With r²SCAN, we obtain for Au replacing Ge (Au_Ge) in zinc blende Ge0.5Si0.5 a distance from the Au atom to its nearest neighbour, Si (charge 0) of 2.36 Å and a displacement of the Au atom from the lattice site (charge 0) of 0.13 Å.
Calculations on Au on Ge's site in GeSi3 (P-4m2) (an ordered alloy) with HSE06 yield a distance from the Au atom to its nearest neighbour, Si (charge +1) of 2.43 Å, a displacement of the Au atom from the lattice site (charge +1) of 0.04 Å, a distance from the Au atom to its nearest neighbour, Si (charge 0) of 2.41 Å, a displacement of the Au atom from the lattice site (charge 0) of 0.02 Å, a distance from the Au atom to its nearest neighbour, Si (charge -1) of 2.38 Å and a displacement of the Au atom from the lattice site (charge -1) of 0.09 Å.